Calculated properties

La–VO pair (threefold O site) in polar-phase HfO2 for Δμ(O) = −4 eV / HSE06 (remark: Fermi level 2 eV below the conduction edge) / energy cost of forming the defect: 2.27 eV
SrAgSn (Pnma) / PBE / E_f: -0.51 eV per atom
scheelite-type SrZnF4, ion: Mn2+, site: Sr / r2SCAN+U, scaled to measurement / photoluminescence (PL) emission energy of divalent manganese from r2SCAN with a Hubbard U correction: 2.47 eV
SnS, doped with 10^18.75 cm⁻³ Na, grown at 480 °C with anion share 1 / HSE (33% exact exchange) defect energies in mass action (remark: in holes, at the solubility limit) / log₁₀(doping limit/cm⁻³): 19.72
CrB-type ZrAl, He interstitial defect / LDA / Eb of one added He atom: -1.78 eV / volume change on inserting one He atom: 3.6 Å^3 / change in total magnetization of the cell upon insertion of one He atom: 0.00 μB
rock-salt yttrium monosulphide (Fm-3m) / r2SCAN / magnetic moment: 0.00 μB/atom
PaHfTc2 (Fm-3m) / r2SCAN+rVV10 / E_f: -0.38 eV per atom
Ba2Ru (Fm-3m), (1 1 1) facet / r2SCAN+rVV10 / IP: 2.28 eV
PtIn3 (P4_2/mnm) / PBE / E_f: -0.21 eV per atom
MgZrAl2 (P4/mmm), (1 1 1) facet / r2SCAN / E_surf: 1.50 J/m²
RuTeS (P213) / r2SCAN+rVV10, with faces that a learned potential relaxed and DFT didn't / 5 nm particle formation energy from slabs optimized with a machine learning potential rather than DFT: -0.294 eV per atom
Rb2CaH4 (I4/mmm) / r2SCAN / density: 2.40 g/cm3 / E_compound − E_competing phases: 4 meV per atom / atomisation energy per atom: 2.28 eV per atom
Pd2Pt7Sb2Te6 (Cm), (0 0 1) facet / r2SCAN+rVV10 / E_surf: 0.57 J/m²
Sr2SF2 (P-3m1) / r2SCAN / mean atomic volume: 20.7 Å³ per atom
Ca5Bi3 (P63/mcm) / r2SCAN / mean atomic volume: 32.6 Å³ per atom
Ge: germanium with 1 B and 1 N added, and 3 Ge removed, in charge state −1, structure 1dbf1c / r2SCAN / total energy change from the initial state: -0.85 eV